First-principles data

With PBEsol, we obtain for Au substituting for Pt in CoPtSi2 (space group Pmc21) (12.5% Au) a N(E) within ~0.4 eV of E<sub>F</sub> of 0.256 states/eV per atom. Calculations on neutral interstitial O in trigonal Sn<sub>2</sub>GeSi (space group #156) (32 atoms per supercell) with LDA yield a N(E) within ~0.4 eV of E<sub>F</sub> of 0.136 states/eV per atom. Calculations on monoclinic Pt<sub>4</sub>S<sub>2</sub>SbSe<sub>5</sub> (space group #6) (dopant pair: middle) with PBE yield a N(E) within ~0.4 eV of E<sub>F</sub> of 0.292 states/eV per atom. Calculations on neutral antisite Ir on the Nb sublattice in cubic Ta<sub>2</sub>NbIr (space group #225) (32 atoms per supercell) with r²SCAN+rVV10 yield a N(E) within ~0.4 eV of E<sub>F</sub> of 0.607 states/eV per atom. Calculations on B replacing Al in γ-TiAl (12.5% B-doped) with PBE yield a N(E) within ~0.4 eV of E<sub>F</sub> of 0.802 states/eV per atom. Calculations on rhombohedral RhCu<sub>2</sub>Al<sub>2</sub> (space group #160) with r²SCAN+rVV10 yield a N(E) within ~0.4 eV of E<sub>F</sub> of 0.443 states/eV per atom. Calculations on a neutral Pd vacancy in FePtPd2Ni4 (space group P4mm) (32-atom cell) with PBEsol yield a N(E) within ~0.4 eV of E<sub>F</sub> of 1.240 states/eV per atom, a degree of spin polarisation around E<sub>F</sub> of -42.48 %, a total spin magnetic moment of the cell of 25.45 μB and a largest atomic spin magnetic moment of 2.971 μB. With rev-vdW-DF2, we obtain for PdPtTe2 (space group R3m) a N(E) within ~0.4 eV of E<sub>F</sub> of 0.489 states/eV per atom. Calculations on monoclinic In<sub>5</sub>NAs<sub>4</sub> (space group #8) with LDA yield a N(E) within ~0.4 eV of E<sub>F</sub> of 0.099 states/eV per atom. With LDA, we obtain for monoclinic Ta<sub>3</sub>Nb<sub>2</sub> (space group #12) a N(E) within ~0.4 eV of E<sub>F</sub> of 1.262 states/eV per atom. With PBEsol, we obtain for Cu substituting for Pd in Pd (space group Fm-3m) (1 in 27) (remark: doubtful) a N(E) within ~0.4 eV of E<sub>F</sub> of 1.495 states/eV per atom. With r2SCAN, we obtain for a neutral O interstitial in ZrTiH4 (space group C2/m) (24-atom cell) a N(E) within ~0.4 eV of E<sub>F</sub> of 0.345 states/eV per atom.